First-principles data

Q: What does PBE0-D3(BJ) on r²SCAN+rVV10 geometries give for the reaction Si-CH3 + H2S → Si-SH + CH4 of one molecule with one Si-CH3 bond in hydrogenated amorphous silicon carbonitride (SiCN:H) with 39% H (modelled as Si36N22C28H54) (at one 1.86 Å bond picked as typical, with the attacked Si bonded to 2 N and 2 C, and the leaving C to 3 H and 1 Si at angles of 110°, 111° and 112° to the bond) (remark: the same calculation in r2SCAN+rVV10 missed its lab check on reaction energies; the glass is a bond-switching model)?
A: The overall reaction energy from the separated molecule and glass to the reacted glass and gaseous by-product (negative if exothermic) is -0.88 eV.

Task: estimate the r²SCAN+rVV10//rev-vdW-DF2 result for Rh(CO)4(ads) → Rh(CO)3(ads) + CO(ads) on O-covered Rh(111), initial O coverage 4.0 atoms nm⁻² (lateral cell area: 1.01 nm²) (remark: this method puts whole depositions too far uphill; a ligand is bound by another atom than usual; the layer rearranges into a higher form than its reference, and a lower one may exist; the search may have missed a lower arrangement of the layer; the slab's lower magnetic state isn't used).
Answer: reaction energy at infinite separation of the adsorbed species -0.57 eV

Task: estimate the r²SCAN+rVV10 result for the reaction MoO2Cl2 → MoO2Cl* + Cl* at a full inhibitor layer of aniline (bound by aniline → C6H6N* + H*; 4.5 per nm²) on bare C54 TiSi2(001) surface (slab cell with a surface area of 1.57 nm²) (remark: not checked against measurements; other bonds change too; the slab has a lower form).
Answer: reaction energy with the products still adsorbed, referenced to the separated reactants -1.03 eV

Q: What does optB88-vdW//rev-vdW-DF2 give for side-chain bond scission in cyclo[C(C(C)(CH2))CHCHC(CH2)CHCH]* to form cyclo[C(C(C)(CH))CHCHC(CH2)CHCH]* and H* on Ru(0001) (remark: not checked against measurements)?
A: The reaction energy at infinite separation of the adsorbed species is 0.29 eV.

Q: What does rev-vdW-DF2 give for the reaction CH4* → CH3* + H* on Al-terminated θ-CuAl2(001) (remark: not checked against measurements)?
A: The reaction energy at infinite separation of the adsorbed species is 0.22 eV.

Q: What does optB88-vdW//rev-vdW-DF2 give for the decomposition of surface-bound MoF5 to surface-bound MoF4 and fluorine adatom on Mo(110) (remark: this method puts whole depositions too far uphill)?
A: The reaction energy at infinite separation of the adsorbed species is -0.64 eV.

Q: What does HSE06-D3(BJ)//r²SCAN+rVV10 give for the reaction O-H* + MoOCl4 → O-MoCl4(OH)* on α-cristobalite SiO2(101) slab terminated by single silanols at a coverage of 4.9 nm⁻² (slab cell with a surface area of 1.63 nm²) (remark: not checked against measurements)?
A: The reaction energy with the products still adsorbed, referenced to the separated reactants is -0.36 eV.

Q: What does RPBE//r²SCAN+rVV10 give for the etch step (*Si)2(*SiH)GeH + H(g) → (*Si)(*SiH)GeH2 + *Si• (H• breaking the Ge-Si back bond, from the Ge side) on Si0.5Ge0.5(100)-(2×1) with one H per dimer atom (Ge site, starting bonds (Å): H 1.54, Si 2.40, Si 2.41, Si 2.44, cell 1.22 nm²) (remark: not checked against measurements; one random arrangement of the alloy)?
A: The reaction energy referenced to the separated reactants is -0.78 eV.